Ca5Te3SSe (space group Cm); SevenNet-0 (machine-learned potential); G$_{Hill}$: 21.49 GPa; Young's modulus (Voigt–Reuss–Hill average): 55.10 GPa; Hill-averaged Poisson ratio: 0.282; longitudinal sound velocity v$_l$ (polycrystalline): 4.273 km/s; polycrystalline transverse sound velocity: 2.355 km/s; Θ$_D$ (elastic): 252.2 K
HgSc2SeTe3 (space group No. 1); GGA-PBEsol; G$_{Hill}$: 6.64 GPa; Young's modulus (Voigt–Reuss–Hill average): 17.96 GPa; Hill-averaged Poisson ratio: 0.353; longitudinal sound velocity v$_l$ (polycrystalline): 2.333 km/s; polycrystalline transverse sound velocity: 1.111 km/s
Cd2AlPO2 (space group Cmc21); GGA-PBEsol; G$_{Hill}$: 23.62 GPa; Young's modulus (Voigt–Reuss–Hill average): 65.26 GPa; highest Γ-point phonon frequency of the simulation cell: 679.8 cm-1; Hill-averaged Poisson ratio: 0.382; longitudinal sound velocity v$_l$ (polycrystalline): 4.868 km/s; polycrystalline transverse sound velocity: 2.131 km/s
rhombohedral MgCdHg$_3$S$_5$ (space group R3m, no. 160); GGA-PBEsol; G$_{Hill}$: 16.44 GPa; Young's modulus (Voigt–Reuss–Hill average): 45.16 GPa; C11: 88.80 GPa; C12: 49.62 GPa; C13: 42.41 GPa
MoCuZn2 (space group P4/mmm); PET-OMAD-S (machine-learned potential); G$_{Hill}$: 42.46 GPa; Young's modulus (Voigt–Reuss–Hill average): 116.9 GPa; C11: 245.7 GPa; C12: 108.9 GPa; C13: 139.8 GPa; C33: 168.4 GPa
tetragonal Ba$_2$PtH$_4$ (space group I4/mmm, no. 139); GGA-PBEsol; G$_{Hill}$: 15.63 GPa; Young's modulus (Voigt–Reuss–Hill average): 41.38 GPa; C11: 75.42 GPa; C12: 24.93 GPa; C13: 22.93 GPa
rhombohedral RbNaLiP (space group R3m, no. 160); PET-OMat-S (machine-learned potential); G$_{Hill}$: 7.93 GPa; Young's modulus (Voigt–Reuss–Hill average): 20.31 GPa; C11: 43.37 GPa; C12: 10.61 GPa; C13: 3.83 GPa; C33: 23.85 GPa
trigonal WNbAl$_{10}$ (space group P312, no. 149); PET-OMat-S (machine-learned potential); G$_{Hill}$: 91.02 GPa; Young's modulus (Voigt–Reuss–Hill average): 214.0 GPa; C11: 212.1 GPa; C12: 46.02 GPa; C13: 60.81 GPa; C33: 233.0 GPa
CsVF3 (space group Pm-3m); GAM; G$_{Hill}$: 34.39 GPa; Young's modulus (Voigt–Reuss–Hill average): 87.41 GPa; maximum local spin moment: 2.735 μB; Hill-averaged Poisson ratio: 0.271; longitudinal sound velocity v$_l$ (polycrystalline): 4.768 km/s; polycrystalline transverse sound velocity: 2.673 km/s
AuInSn (space group F-43m); PET-OMAD-S (machine-learned potential); G$_{Hill}$: 7.18 GPa; Young's modulus (Voigt–Reuss–Hill average): 20.81 GPa; C11: 81.28 GPa; C12: 60.35 GPa; C44: 5.56 GPa; Hill-averaged Poisson ratio: 0.449
tetragonal Mg$_2$Pt$_4$Pd$_2$B (space group I4/mmm, no. 139); PET-OMAD-S (machine-learned potential); G$_{Hill}$: 57.90 GPa; Young's modulus (Voigt–Reuss–Hill average): 156.0 GPa; C11: 270.4 GPa; C12: 138.9 GPa; C13: 118.7 GPa; C33: 244.6 GPa
hexagonal Y$_2$Co$_2$Te (space group P$\bar{6}$m2, no. 187); MACE-MPA-0 (machine-learned potential); G$_{Hill}$: 33.17 GPa; Young's modulus (Voigt–Reuss–Hill average): 86.89 GPa; C11: 118.6 GPa; C12: 62.76 GPa; C13: 47.91 GPa; C33: 130.8 GPa